Computed values

compound & space group & case & functional & result \\
\hline
Cu2MnI4 & I-42m, no. 121 & - & MACE-MPA-0 (machine-learned potential) & G_VRH 9.21 GPa; Young's modulus E in the Hill approximation 23.19 GPa; largest normal-mode wavenumber at the simulation cell's Brillouin-zone center 181.3 cm^-1; ν_VRH 0.259; longitudinal sound velocity vl (polycrystalline) 2.410 km s⁻¹; vt (polycrystal) 1.374 km s⁻¹ \\
1T-HfS2 & P-3m1, no. 164 & +0.75% biaxial strain in the (0001) plane & LDA & average volume per atom 21 Å3/atom \\